First-principles data

r2SCAN run on AgAl3 (space group Pmmn) finished: elastic stiffness constant C11 = 161 GPa, elastic stiffness constant C12 = 66.7 GPa, elastic stiffness constant C13 = 63.7 GPa, elastic stiffness constant C22 = 163 GPa, elastic stiffness constant C23 = 64.8 GPa, elastic stiffness constant C33 = 179 GPa
r2SCAN+SOC run on pyrite-type iron diselenide finished: hole-band spin splitting = 0.00 meV, valence-band spin-splitting coefficient α = 0.00 eV Å, conduction-band spin splitting Δc = 0.00 meV, spin-splitting coefficient αCB = 0.00 eV Å
r2SCAN run on Sr2(SeO4)F2 (space group C2/c) finished: occupation n_4p per Se atom = 1.4, normalized first moment of the occupied Se 4p projected density of states about the VBM = -5.15 eV, occupation n_2p per O atom = 4.9, normalized first moment of the occupied O 2p projected density of states about the VBM = -2.02 eV, occupation n_2p per F atom = 5.8, normalized first moment of the occupied F 2p projected density of states about the VBM = -2.46 eV
r2SCAN run on Rb3ZnO3 (space group C2/m) finished: Zn–O nearest-neighbor distance = 1.91 angstrom, Rb–O nearest-neighbor distance = 2.70 angstrom
r2SCAN run on LaYSi (space group I4/mmm) finished: plasma energy ħω_p = 2.18 eV, rms electron group velocity at EF = 2.84 ×10⁵ m/s, resistivity–mean free path product (ρλ) = 31.0 ×10⁻¹⁶ Ω m², ħω_p,min = 1.22 eV, maximum plasma frequency = 2.53 eV, ρ0λ along the best axis = 23.1 ×10⁻¹⁶ Ω m²
r2SCAN+rVV10 run on BaReCl6 (space group R-3) finished: net magnetic moment μ = 0.00 μB per atom
r2SCAN run on La5MnPb3 (space group Pbcm) finished: magnetic moment on the manganese atom = 4.35 μB
r2SCAN+U run on inverse spinel nickel gallate (space group Imma) finished: Néel temperature TN = 19 K, magnetic ordering temperature in the mean-field approximation = 33 K, asymptotic Curie temperature = -16 K
r2SCAN run on La2Ir3CuSn4 (space group P-4m2) finished: plasma energy ħω_p = 3.82 eV, rms electron group velocity at EF = 4.64 ×10⁵ m/s, resistivity–mean free path product (ρλ) = 16.7 ×10⁻¹⁶ Ω m², ħω_p,min = 2.04 eV, maximum plasma frequency = 4.45 eV, ρ0λ along the best axis = 12.3 ×10⁻¹⁶ Ω m²
r2SCAN run on MnFeRu2 (space group P4/mmm) finished: plasma energy ħω_p = 3.68 eV, rms electron group velocity at EF = 3.13 ×10⁵ m/s, resistivity–mean free path product (ρλ) = 12.6 ×10⁻¹⁶ Ω m², ħω_p,min = 3.50 eV, maximum plasma frequency = 4.00 eV, ρ0λ along the best axis = 10.8 ×10⁻¹⁶ Ω m²
r2SCAN run on Y2Zn4Al3 (space group Cmce) finished: Y 4d projected DOS at the Fermi level (states/eV per Y atom) = 1.11, Zn 3d projected DOS at the Fermi level (states/eV per Zn atom) = 0.014, Al 3p projected DOS at the Fermi level (states/eV per Al atom) = 0.30
HSE06 run on RbCuPdF5 (space group Imma) finished: theoretical band gap = 2.32 eV